Calculated properties

When the etch step (*Ge)2(*GeCl)SiCl + HCl(g) → (*Ge)(*GeCl)SiCl2 + *GeH (HCl breaking the Si-Ge back bond; Ge in place of three of the site's Si neighbours) on Cl/Si(100)-(2×1) with Cl-Si-Si-Cl dimers (lateral cell size: 1.18 nm²) is calculated with rev-vdW-DF2//r2SCAN+rVV10 (remark: r2SCAN+rVV10 missed its lab check on barriers; a higher saddle may lie on the way), the barrier height ΔE‡ above the adsorbed pre-reaction complex is 1.59 eV, the ΔE‡ measured from the separated reactants is 1.42 eV, the reverse barrier is 1.20 eV and the ΔE‡_overall (maximum of Ej − Ei with state j after state i) is 1.59 eV. When the reaction MoOF4 → MoOF3* + F* on amorphous Si₃N₄, surface groups: 4.3 NH₂/nm² + 4.3 NH/nm² (1.16 nm² periodic slab model) is calculated with rev-vdW-DF2//r2SCAN+rVV10 (remark: r2SCAN+rVV10 missed its lab check on barriers; an electron probably moves on adsorption; its edge-sharing tetrahedra may be unusually reactive; one patch of a glass that a learned potential made; the slab has a lower form), the barrier height measured from the adsorbed state is 1.07 eV. When the reaction C4H10O3P* + H2O → BuPO3H2 + OH* at a full inhibitor layer of butylphosphonic acid (bound by BuPO3H2 + OH* → PC4H10O3* + H2O; 3.4 per nm²) on amorphous SiO2 with 4.1 OH per nm² (1.45 nm² cell) is calculated with r2SCAN+rVV10 (remark: this method missed its lab check on layers' densities and losses; one patch of a glass that a learned potential made; the saddle covers only part of the step; the slab has a lower form; the top comes before the co-reactant splits), the barrier height measured from the adsorbed state is 1.29 eV and the transition-state energy referenced to the reactants at infinite separation is 0.43 eV. We ran RPBE//r2SCAN+rVV10 on the reaction SiH2* → SiH* + H* (decomposition of an adsorbed fragment; the group's H moves to a surface Ge atom that is bonded to its site) bridging neighbouring atoms of two dimers in one row (Si and Si) on otherwise clean 2×1 surface of fully strained Si₀.₅Ge₀.₅(001) on Si, in-plane strain −2.0% (2.36 nm² simulation cell) (remark: r2SCAN+rVV10 missed its lab check on barriers; one random arrangement of the alloy; the reference surface relaxed to a lower form) and found that its reaction barrier is 1.17 eV and its reverse barrier is 0.61 eV. When the reaction O-H* + ZrCp(NMe2)3 → O-Zr(C5H5)(NMe2)2* + HNMe2 (first ligand exchange) on α-phase Al₂O₃(0001) surface after hydroxylation, with an areal density of bridging OH of 15.3 nm⁻² (1.37 nm² simulation cell) is calculated with RPBE//r2SCAN+rVV10 (remark: r2SCAN+rVV10 missed its lab check on barriers), the ΔE‡ (from the adsorbed state) is 1.78 eV, the apparent barrier referenced to separated reactants is 2.56 eV and the reverse reaction barrier relative to the adsorbed product state is 0.35 eV. We ran r2SCAN+rVV10 on the reaction P (second layer) + Si (top layer) → P (top layer) + Si (second layer) (direct exchange between the top two layers; the two bonded atoms swap places directly, with no adatom or vacancy to help) on clean Si(001)-2×1 with −3.0% in-plane biaxial strain (2.22 nm² simulation cell) (remark: not checked against measurements) and found that its reaction barrier is 1.28 eV and its reverse barrier is 1.96 eV. When the reaction Cu(acac)2 → Cu(acac)* + acac* (dissociative adsorption) on Ir(111) surface, no adsorbates or surface termination groups (1.02 nm² simulation cell) is calculated with rev-vdW-DF2//r2SCAN+rVV10 (remark: r2SCAN+rVV10 missed its lab check on barriers; a higher saddle may lie on the way; a lower path may exist; crowded by its periodic images; the saddle covers only a later part of the step), the forward barrier from the beginning of the reaction path is 0.08 eV, the apparent barrier referenced to separated reactants is -2.18 eV, the reverse barrier is 0.24 eV and the overall barrier height, largest energy difference between any state and a later, higher one is 0.08 eV. When the reaction Ge2H6(g) → Ge2H5* + H* (dissociative adsorption) at the two atoms of one dimer (bare Ge and bare Ge) on otherwise H-covered Ge(001)-2×1 (2.56 nm² cell) is calculated with HSE06-D3(BJ)//r2SCAN+rVV10 (remark: r2SCAN+rVV10 missed its lab check on barriers), the ΔE‡ (from the adsorbed state) is 0.63 eV, the apparent barrier referenced to separated reactants is -0.11 eV, the reverse barrier is 2.09 eV and the overall barrier height, largest energy difference between any state and a later, higher one is 0.63 eV. We ran RPBE//r2SCAN+rVV10 on the etch step *RuO + *O → RuO2(g) (the Ru is an adatom, and takes O from the terrace) on Ru(0001) with 4.0×10¹⁴ O/cm² on its terrace (in-plane supercell area: 1.01 nm2) (remark: not checked against measurements) and found that its activation energy Ea is 0.44 eV and its activation energy of the reverse reaction, measured from the adsorbed products is 0.26 eV. When the reaction SiMe3(NHSiMe3) → hmds* + H* (by N-H scission, with the H going to the surface's N; SiMe3(NHSiMe3) = hexamethyldisilazane) on bare TiN(100) surface (1.16 nm² periodic slab model) is calculated with RPBE//r2SCAN+rVV10 (remark: r2SCAN+rVV10 missed its lab check on barriers), the barrier height measured from the adsorbed state is 1.45 eV and the transition-state energy referenced to the reactants at infinite separation is 2.25 eV.